First-principles data

monoclinic BeCd2ZnSe4 [Pm], +0.75% biaxial strain in the (100) plane | mBJ | harmonic mean of the directional hole effective masses: 0.529 m0
trigonal BiGe2SbTe5 [P3m1] | LDA (remark: doubtful: it includes the strain energy of another functional's geometry) | formation enthalpy: -0.11 eV/atom
CuZn3O4 [P3m1] | PBE | density of states N(E) averaged over approximately E_F ± 0.2 eV: 0.422 states/eV per atom | spin polarization near the Fermi level: -38.05 % | largest atomic spin magnetic moment: 0.250 μB
Ti2IrPdSi4 [Pm] | PBE | V/N: 14.7 Å³/atom
hexagonal Bi2InGaO6 [P-6m2] | PBEsol0 | calculated bandgap: 2.97 eV
trigonal Pb2MgBr6 [P-3m1] | PBEsol | calculated bandgap: 2.59 eV
orthorhombic BAlNSb [Pmm2], at 9 GPa | LDA | density of states N(E) averaged over approximately E_F ± 0.2 eV: 0.208 states/eV per atom | average v_F: 7.959 10⁵ m/s
fcc Ir [Fm-3m] | r2SCAN | density of states N(E) averaged over approximately E_F ± 0.2 eV: 0.889 states/eV per atom | average v_F: 8.105 10⁵ m/s
monoclinic ZrGeSiN4 [Cm] | PBE (remark: doubtful: the gap is so narrow that the bands may be inverted) | harmonic mean of the directional hole effective masses: 0.761 m0
hexagonal KSnAsCl2 [P-6m2] | PET-OMat-S (machine-learned potential) | lowest optical phonon frequency at Γ (imaginary shown as negative): -167.4 cm-1
cubic Mg3CdO4 [Pm-3m], -2% biaxial strain in the (001) plane | PBE+D3(BJ) | calculated direct gap E_g,dir: 3.298 eV
Ta5P6 [P63/mcm], +0.75% biaxial strain in the (10-10) plane | PBEsol | density of states N(E) averaged over approximately E_F ± 0.4 eV: 0.405 states/eV per atom | strain energy: 1.452 meV per atom | ⟨σ_∥⟩ (tension positive): 1.923 GPa
Sn4C3Ge [P-43m] | PBE+D3(BJ) (remark: without LO-TO splitting) | highest Γ-point phonon frequency: 505 cm-1
trigonal In6SbAs5 [P3m1], -1% uniaxial strain along [0001] | r2SCAN | V/N: 29.5 Å³/atom
NiCuIn [P3m1] | SevenNet-0 (machine-learned potential) | formation enthalpy: -0.04 eV/atom
trigonal Ga6AsN5 [P31m], -1.2% biaxial strain in the (0001) plane | MACE-MPA-0+D3(BJ) (machine-learned potential) | strain energy: 3.050 meV per atom | ⟨σ_∥⟩ (tension positive): -3.214 GPa